Relaxed structures from a DFT study of Mo on Au's site at the 1/2⟨110⟩ 60° dislocation in Au (Fm-3m)

They can include metastable forms and reference structures, such as a clean host or a free molecule. Learned potentials proposed many of the starting structures, and made any amorphous part.

The defect in the dipole's cell (Au629Mo, net moment 1 μB), relaxed in PBEsol with the first 426 atoms held:
630
Lattice="43.9403 0 -0.7218 1.2405 28.2963 0.7132 0 0 8.6613" pbc="T T T"
Au 36.045 0.956 -0.277
Au 20.598 1.246 -0.286
Au 27.482 3.318 -0.309
Au 32.586 3.256 -0.284
Au 22.343 3.484 -0.265
Au 42.462 10.467 -0.264
Au 44.093 12.923 -0.321
Au 37.706 3.279 -0.156
Au 29.203 5.614 -0.243
Au 34.266 5.583 -0.192
Au 24.117 5.735 -0.234
Au 30.933 7.942 -0.177
Au 25.957 8.037 -0.189
Au 40.888 8.031 -0.162
Au 37.557 10.347 -0.157
Au 39.202 12.779 -0.186
Au 40.848 15.215 -0.201
Au 42.473 17.647 -0.219
Au 41.219 1.049 -0.068
Au 39.33 5.637 -0.109
Au 35.922 7.942 -0.146
Au 42.842 3.41 -0.025
Au 3.418 10.666 0.269
Au 1.867 8.208 0.388
Au 1.799 15.387 0.369
Au 20.11 27.293 0.397
Au 40.818 26.998 0.543
Au 42.774 22.468 0.58
Au 0.494 5.775 0.713
Au 44.384 24.811 0.692
Au 2.457 1.239 0.805
Au 4.097 3.591 0.917
Au 7.662 1.351 1.085
Au 30.035 3.273 1.136
Au 18.012 1.334 1.193
Au 12.848 1.4 1.218
Au 35.143 3.259 1.212
Au 24.919 3.391 1.15
Au 19.751 3.582 1.217
Au 31.735 5.588 1.218
Au 26.666 5.664 1.198
Au 21.545 5.822 1.233
Au 5.761 5.899 1.224
Au 43.357 8.107 1.224
Au 40.011 10.398 1.245
Au 41.647 12.837 1.196
Au 43.294 15.285 1.17
Au 38.634 0.983 1.28
Au 9.334 3.659 1.262
Au 14.542 3.7 1.284
Au 36.798 5.597 1.295
Au 16.305 5.97 1.303
Au 33.429 7.931 1.283
Au 28.44 7.978 1.257
Au 38.409 7.977 1.301
Au 23.492 8.119 1.263
Au 18.646 8.322 1.307
Au 41.597 20.023 1.274
Au 43.805 1.14 1.448
Au 40.27 3.332 1.357
Au 41.872 5.698 1.374
Au 11.007 5.981 1.366
Au 9.122 8.33 1.445
Au 13.89 8.419 1.369
Au 20.42 10.669 1.357
Au 15.572 10.831 1.417
Au 10.721 10.801 1.496
Au 12.356 13.234 1.533
Au 17.24 13.196 1.471
Au 18.917 15.545 1.533
Au 4.005 22.616 1.545
Au 2.067 27.171 1.468
Au 5.866 10.718 1.619
Au 7.485 13.149 1.627
Au 9.132 15.587 1.625
Au 14.023 15.634 1.564
Au 10.79 18.008 1.618
Au 15.715 18.008 1.606
Au 7.477 20.34 1.625
Au 12.456 20.394 1.639
Au 9.081 22.722 1.625
Au 5.604 24.982 1.56
Au 7.237 27.334 1.633
Au 4.296 8.295 1.67
Au 4.246 15.476 1.737
Au 5.88 17.917 1.686
Au 2.531 20.204 1.712
Au 17.445 20.357 1.665
Au 14.144 22.739 1.703
Au 10.732 25.063 1.705
Au 0.971 10.565 1.813
Au 2.598 13.026 1.765
Au 0.98 17.745 1.847
Au 15.841 25.058 1.786
Au 12.407 27.382 1.825
Au 17.54 27.356 1.858
Au 41.772 24.726 1.986
Au 43.414 27.073 2.108
Au 1.488 3.501 2.22
Au 3.093 5.848 2.314
Au 5.052 1.319 2.366
Au 36.045 0.956 2.61
Au 20.598 1.246 2.601
Au 10.262 1.38 2.627
Au 27.482 3.318 2.578
Au 32.586 3.256 2.603
Au 22.343 3.484 2.622
Au 6.723 3.623 2.591
Au 29.203 5.614 2.644
Au 42.462 10.467 2.623
Au 44.093 12.923 2.566
Au 44.024 20.101 2.555
Au 15.429 1.388 2.66
Au 37.706 3.279 2.731
Au 11.938 3.695 2.737
Au 17.148 3.66 2.698
Au 34.266 5.583 2.695
Au 24.117 5.735 2.653
Au 18.942 5.908 2.709
Au 30.933 7.942 2.711
Au 35.922 7.942 2.741
Au 25.957 8.037 2.698
Au 40.888 8.031 2.725
Au 21.054 8.219 2.725
Au 37.557 10.347 2.73
Au 39.202 12.779 2.701
Au 40.848 15.215 2.687
Au 42.473 17.647 2.668
Au 41.219 1.049 2.819
Au 39.33 5.637 2.779
Au 8.383 5.939 2.796
Au 13.651 5.997 2.784
Au 11.514 8.386 2.846
Au 16.263 8.397 2.781
Au 17.998 10.77 2.828
Au 42.842 3.41 2.863
Au 13.146 10.839 2.897
Au 19.678 13.114 2.891
Au 14.798 13.238 2.943
Au 1.439 22.538 2.922
Au 3.031 24.902 2.941
Au 6.713 8.3 2.967
Au 8.297 10.752 2.992
Au 9.92 13.196 3.019
Au 11.576 15.624 3.033
Au 16.472 15.608 2.99
Au 18.173 17.963 3.049
Au 6.548 22.679 3.028
Au 4.653 27.264 2.984
Au 5.044 13.1 3.134
Au 6.69 15.538 3.118
Au 8.333 17.971 3.086
Au 13.252 18.023 3.052
Au 4.998 20.283 3.091
Au 9.963 20.378 3.069
Au 14.952 20.387 3.098
Au 11.613 22.74 3.112
Au 8.168 25.039 3.072
Au 3.418 10.666 3.156
Au 3.428 17.845 3.199
Au 16.676 22.719 3.165
Au 18.393 25.019 3.232
Au 13.289 25.069 3.204
Au 9.827 27.364 3.191
Au 1.867 8.208 3.275
Au 1.799 15.387 3.256
Au 20.11 27.293 3.284
Au 14.975 27.384 3.3
Au 40.818 26.998 3.43
Au 42.774 22.468 3.467
Au 0.494 5.775 3.6
Au 44.384 24.811 3.579
Au 2.457 1.239 3.692
Au 4.097 3.591 3.804
Au 7.662 1.351 3.972
Au 30.035 3.273 4.023
Au 24.919 3.391 4.037
Au 18.012 1.334 4.08
Au 12.848 1.4 4.105
Au 35.143 3.259 4.099
Au 19.751 3.582 4.104
Au 9.334 3.659 4.149
Au 31.735 5.588 4.105
Au 26.666 5.664 4.085
Au 21.545 5.822 4.12
Au 5.761 5.899 4.111
Au 28.44 7.978 4.144
Au 43.357 8.107 4.111
Au 40.011 10.398 4.132
Au 41.647 12.837 4.083
Au 43.294 15.285 4.057
Au 38.634 0.983 4.167
Au 40.27 3.332 4.244
Au 14.542 3.7 4.171
Au 36.798 5.597 4.182
Au 16.305 5.97 4.191
Au 33.429 7.931 4.17
Au 38.409 7.977 4.188
Au 23.492 8.119 4.15
Au 18.646 8.322 4.194
Au 20.42 10.669 4.245
Au 41.597 20.023 4.161
Au 43.805 1.14 4.335
Au 41.872 5.698 4.261
Au 11.007 5.981 4.253
Au 9.122 8.33 4.332
Au 13.89 8.419 4.257
Au 15.572 10.831 4.304
Au 10.721 10.801 4.383
Au 12.356 13.234 4.42
Au 17.24 13.196 4.358
Au 18.917 15.545 4.42
Au 4.005 22.616 4.433
Au 5.604 24.982 4.447
Au 2.067 27.171 4.355
Au 5.866 10.718 4.506
Au 7.485 13.149 4.514
Au 9.132 15.587 4.512
Au 14.023 15.634 4.451
Au 10.79 18.008 4.505
Au 15.715 18.008 4.493
Au 7.477 20.34 4.512
Au 12.456 20.394 4.526
Au 9.081 22.722 4.512
Au 7.237 27.334 4.52
Au 4.296 8.295 4.557
Au 4.246 15.476 4.624
Au 5.88 17.917 4.573
Au 2.531 20.204 4.599
Au 17.445 20.357 4.552
Au 14.144 22.739 4.59
Au 10.732 25.063 4.592
Au 0.971 10.565 4.7
Au 2.598 13.026 4.652
Au 0.98 17.745 4.734
Au 15.841 25.058 4.673
Au 12.407 27.382 4.712
Au 17.54 27.356 4.746
Au 41.772 24.726 4.873
Au 43.414 27.073 4.996
Au 1.488 3.501 5.107
Au 3.093 5.848 5.201
Au 5.052 1.319 5.253
Au 44.024 20.101 5.442
Au 36.045 0.956 5.497
Au 20.598 1.246 5.488
Au 10.262 1.38 5.514
Au 15.429 1.388 5.547
Au 27.482 3.318 5.465
Au 32.586 3.256 5.49
Au 22.343 3.484 5.51
Au 6.723 3.623 5.478
Au 29.203 5.614 5.531
Au 24.117 5.735 5.54
Au 42.462 10.467 5.51
Au 44.093 12.923 5.453
Au 37.706 3.279 5.618
Au 11.938 3.695 5.624
Au 17.148 3.66 5.586
Au 34.266 5.583 5.582
Au 18.942 5.908 5.596
Au 30.933 7.942 5.598
Au 35.922 7.942 5.628
Au 25.957 8.037 5.586
Au 40.888 8.031 5.612
Au 21.054 8.219 5.612
Au 37.557 10.347 5.617
Au 39.202 12.779 5.588
Au 40.848 15.215 5.574
Au 42.473 17.647 5.555
Au 41.219 1.049 5.706
Au 39.33 5.637 5.666
Au 8.383 5.94 5.683
Au 13.651 5.997 5.671
Au 11.514 8.386 5.733
Au 16.263 8.397 5.668
Au 17.998 10.77 5.715
Au 42.842 3.41 5.75
Au 13.145 10.839 5.784
Au 19.678 13.114 5.778
Au 14.798 13.238 5.83
Au 1.439 22.538 5.809
Au 3.031 24.902 5.828
Au 6.713 8.3 5.855
Au 8.297 10.752 5.879
Au 9.92 13.196 5.906
Au 11.576 15.624 5.92
Au 16.472 15.608 5.877
Au 13.252 18.023 5.939
Au 18.173 17.963 5.936
Au 6.548 22.679 5.916
Au 4.653 27.264 5.871
Au 3.418 10.666 6.043
Au 5.044 13.1 6.021
Au 6.69 15.538 6.005
Au 8.333 17.971 5.973
Au 4.998 20.283 5.978
Au 9.963 20.378 5.956
Au 14.952 20.387 5.985
Au 11.613 22.74 5.999
Au 8.168 25.039 5.959
Au 1.799 15.387 6.143
Au 3.428 17.845 6.086
Au 16.676 22.719 6.052
Au 18.393 25.019 6.119
Au 13.289 25.069 6.091
Au 9.827 27.364 6.078
Au 1.867 8.208 6.162
Au 20.11 27.293 6.171
Au 14.975 27.384 6.187
Au 40.818 26.998 6.317
Au 42.774 22.468 6.354
Au 0.494 5.775 6.487
Au 44.384 24.811 6.466
Au 2.457 1.239 6.579
Au 4.097 3.591 6.692
Au 7.662 1.351 6.859
Au 30.035 3.273 6.91
Au 24.919 3.391 6.925
Au 43.294 15.285 6.944
Au 18.012 1.334 6.968
Au 12.848 1.4 6.992
Au 35.143 3.259 6.987
Au 19.751 3.582 6.991
Au 9.334 3.659 7.037
Au 31.735 5.588 6.992
Au 26.666 5.664 6.973
Au 21.545 5.822 7.007
Au 5.761 5.899 6.998
Au 28.44 7.978 7.031
Au 23.492 8.119 7.038
Au 43.357 8.107 6.999
Au 40.011 10.398 7.019
Au 41.647 12.837 6.971
Au 41.597 20.023 7.048
Au 38.634 0.983 7.053
Au 40.27 3.332 7.131
Au 14.542 3.7 7.058
Au 36.798 5.597 7.069
Au 41.872 5.698 7.149
Au 11.007 5.981 7.14
Au 16.305 5.97 7.078
Au 33.429 7.931 7.057
Au 38.409 7.977 7.075
Au 18.646 8.322 7.081
Au 13.89 8.419 7.144
Au 20.42 10.669 7.131
Au 43.805 1.14 7.223
Au 9.122 8.33 7.219
Au 15.572 10.831 7.191
Au 17.24 13.196 7.245
Au 2.067 27.171 7.242
Au 10.721 10.801 7.27
Au 12.356 13.234 7.307
Au 18.917 15.545 7.307
Au 14.023 15.634 7.338
Au 4.005 22.616 7.32
Au 5.604 24.982 7.334
Au 4.296 8.295 7.444
Au 5.866 10.718 7.393
Au 7.485 13.149 7.402
Au 9.132 15.587 7.399
Au 10.79 18.008 7.392
Au 15.715 18.008 7.38
Au 7.477 20.34 7.399
Au 12.456 20.394 7.413
Au 17.445 20.357 7.439
Au 9.081 22.722 7.399
Au 7.237 27.334 7.407
Au 2.598 13.026 7.539
Au 4.246 15.476 7.511
Au 5.88 17.917 7.461
Au 2.531 20.204 7.486
Au 14.144 22.739 7.477
Au 10.732 25.063 7.479
Au 0.971 10.565 7.586
Au 0.98 17.745 7.621
Au 15.841 25.058 7.56
Au 12.407 27.382 7.599
Au 17.54 27.356 7.633
Au 41.772 24.726 7.76
Au 43.414 27.073 7.883
Au 1.488 3.502 7.994
Au 5.052 1.319 8.14
Au 3.093 5.848 8.088
Au 44.024 20.101 8.33
Au 10.262 1.38 8.401
Au 15.429 1.388 8.434
Au 6.723 3.623 8.365
Au 11.938 3.695 8.511
Au 17.148 3.66 8.472
Au 18.942 5.908 8.483
Au 21.054 8.219 8.499
Au 8.383 5.939 8.569
Au 13.651 5.997 8.558
Au 11.514 8.386 8.62
Au 16.263 8.397 8.555
Au 17.998 10.77 8.602
Au 6.713 8.3 8.741
Au 13.146 10.839 8.671
Au 19.678 13.114 8.665
Au 14.798 13.238 8.717
Au 1.439 22.538 8.695
Au 3.031 24.902 8.715
Au 8.297 10.752 8.766
Au 9.92 13.196 8.793
Au 11.576 15.624 8.807
Au 16.472 15.608 8.764
Au 13.252 18.023 8.826
Au 18.173 17.963 8.823
Au 9.963 20.378 8.843
Au 6.548 22.679 8.802
Au 8.168 25.039 8.846
Au 4.653 27.264 8.757
Au 5.044 13.1 8.908
Au 6.69 15.538 8.892
Au 8.333 17.971 8.86
Au 4.998 20.283 8.865
Au 14.952 20.387 8.872
Au 11.613 22.74 8.886
Au 16.676 22.719 8.939
Au 3.428 17.845 8.973
Au 18.393 25.019 9.006
Au 13.289 25.069 8.977
Au 9.827 27.364 8.965
Au 14.975 27.384 9.074
Au 30.897 0.94 -0.379
Au 25.768 1.043 -0.361
Au 32.635 10.305 -0.126
Au 27.718 10.38 -0.125
Au 29.417 12.733 -0.062
Au 34.315 12.693 -0.102
Au 35.974 15.121 -0.088
Au 37.602 17.568 -0.061
Au 24.543 12.906 -0.034
Au 31.093 15.097 -0.011
Au 26.231 15.268 0.038
Au 32.78 17.457 0.029
Au 39.179 20.026 -0.03
Au 21.357 15.454 0.075
Au 27.935 17.65 0.099
Au 23.06 17.794 0.143
Mo 29.672 19.918 0.135
Au 34.393 19.926 0.081
Au 32.12 22.308 0.146
Au 37.477 22.382 0.121
Au 24.857 20.134 0.194
Au 19.937 20.3 0.223
Au 26.864 22.457 0.215
Au 33.886 24.598 0.185
Au 28.714 24.66 0.218
Au 21.749 22.603 0.27
Au 39.14 24.698 0.315
Au 23.52 24.864 0.301
Au 30.439 26.936 0.262
Au 35.591 26.928 0.288
Au 25.272 27.103 0.321
Au 33.463 0.938 1.09
Au 28.334 0.977 1.064
Au 23.185 1.144 1.116
Au 30.172 10.327 1.32
Au 35.1 10.31 1.309
Au 25.276 10.46 1.324
Au 36.759 12.731 1.306
Au 38.408 15.169 1.305
Au 40.028 17.601 1.315
Au 31.864 12.694 1.366
Au 26.977 12.811 1.392
Au 22.112 13.008 1.427
Au 33.538 15.077 1.402
Au 35.186 17.513 1.437
Au 28.655 15.166 1.455
Au 23.791 15.348 1.5
Au 30.335 17.527 1.502
Au 32.016 19.891 1.542
Au 36.775 19.992 1.488
Au 25.489 17.69 1.566
Au 20.622 17.888 1.599
Au 27.294 20.043 1.591
Au 29.501 22.3 1.587
Au 34.843 22.336 1.557
Au 31.295 24.608 1.644
Au 22.411 20.223 1.659
Au 40.104 22.423 1.674
Au 24.305 22.524 1.694
Au 19.21 22.672 1.725
Au 36.522 24.658 1.652
Au 26.107 24.771 1.709
Au 33.012 26.914 1.7
Au 27.864 26.995 1.728
Au 20.95 24.951 1.774
Au 38.201 26.968 1.824
Au 22.687 27.203 1.806
Au 30.899 0.94 2.506
Au 25.765 1.051 2.522
Au 32.635 10.303 2.761
Au 27.717 10.379 2.762
Au 22.844 10.558 2.781
Au 29.417 12.735 2.824
Au 34.314 12.693 2.786
Au 35.975 15.118 2.8
Au 37.603 17.567 2.828
Au 24.542 12.899 2.852
Au 31.092 15.098 2.876
Au 26.218 15.236 2.924
Au 32.756 17.481 2.919
Au 39.187 20.025 2.852
Au 21.356 15.454 2.961
Au 27.896 17.568 2.997
Au 23.059 17.793 3.028
Au 29.661 19.919 2.989
Au 34.395 19.929 2.974
Au 32.218 22.325 3.031
Au 37.484 22.384 3.008
Au 24.862 20.131 3.084
Au 19.929 20.298 3.106
Au 26.904 22.435 3.103
Au 33.921 24.623 3.07
Au 28.719 24.658 3.108
Au 30.439 26.938 3.147
Au 21.752 22.604 3.159
Au 39.144 24.699 3.203
Au 23.52 24.865 3.19
Au 35.6 26.939 3.174
Au 25.273 27.102 3.209
Au 33.464 0.941 3.979
Au 28.336 0.975 3.951
Au 23.185 1.147 4.003
Au 30.172 10.326 4.205
Au 35.098 10.312 4.197
Au 25.274 10.455 4.211
Au 36.76 12.729 4.193
Au 38.41 15.168 4.192
Au 40.031 17.602 4.202
Au 31.865 12.69 4.255
Au 26.976 12.799 4.282
Au 22.11 13.008 4.314
Au 28.657 15.142 4.347
Au 33.532 15.087 4.285
Au 35.177 17.516 4.32
Au 23.787 15.344 4.388
Au 30.326 17.509 4.402
Au 32.012 19.904 4.444
Au 36.793 19.99 4.372
Au 34.862 22.34 4.447
Au 25.476 17.687 4.455
Au 20.624 17.888 4.487
Au 27.286 20.023 4.495
Au 22.395 20.222 4.543
Au 29.567 22.34 4.497
Au 31.317 24.62 4.526
Au 36.531 24.663 4.539
Au 40.11 22.423 4.561
Au 24.315 22.522 4.575
Au 19.207 22.671 4.611
Au 26.117 24.768 4.59
Au 33.017 26.921 4.589
Au 27.858 27.012 4.612
Au 20.949 24.952 4.661
Au 38.204 26.969 4.712
Au 22.686 27.205 4.694
Au 30.899 0.94 5.396
Au 25.766 1.049 5.416
Au 32.635 10.3 5.65
Au 27.717 10.377 5.651
Au 22.845 10.56 5.668
Au 29.418 12.73 5.714
Au 34.314 12.697 5.671
Au 24.543 12.899 5.741
Au 35.975 15.119 5.684
Au 37.602 17.568 5.71
Au 39.187 20.028 5.748
Au 31.091 15.104 5.767
Au 26.219 15.239 5.812
Au 21.357 15.453 5.85
Au 32.754 17.484 5.809
Au 34.392 19.929 5.85
Au 27.899 17.569 5.865
Au 23.06 17.795 5.92
Au 29.654 19.932 5.947
Au 32.224 22.328 5.914
Au 37.483 22.385 5.895
Au 24.858 20.132 5.964
Au 19.93 20.299 6
Au 26.895 22.44 5.975
Au 21.75 22.604 6.041
Au 33.923 24.625 5.961
Au 28.717 24.664 5.987
Au 30.439 26.937 6.036
Au 39.142 24.699 6.091
Au 23.521 24.865 6.073
Au 35.601 26.939 6.063
Au 25.271 27.104 6.093
Au 28.335 0.976 6.837
Au 33.464 0.937 6.867
Au 23.184 1.145 6.89
Au 30.172 10.325 7.093
Au 35.099 10.313 7.083
Au 25.275 10.458 7.1
Au 31.864 12.696 7.138
Au 36.759 12.731 7.08
Au 38.408 15.169 7.078
Au 40.027 17.602 7.089
Au 26.976 12.807 7.171
Au 22.112 13.009 7.202
Au 33.538 15.081 7.17
Au 28.655 15.157 7.237
Au 35.186 17.515 7.202
Au 23.792 15.35 7.277
Au 30.332 17.532 7.305
Au 25.492 17.696 7.344
Au 32.012 19.903 7.346
Au 36.774 19.992 7.257
Au 34.843 22.337 7.338
Au 20.622 17.887 7.374
Au 27.292 20.059 7.399
Au 22.41 20.223 7.429
Au 29.49 22.308 7.404
Au 40.105 22.422 7.449
Au 31.295 24.606 7.406
Au 36.521 24.658 7.429
Au 24.302 22.524 7.459
Au 19.209 22.672 7.498
Au 26.105 24.773 7.474
Au 20.951 24.951 7.548
Au 33.013 26.913 7.478
Au 27.863 26.996 7.499
Au 38.199 26.967 7.6
Au 22.687 27.203 7.581
Au 22.844 10.557 8.555
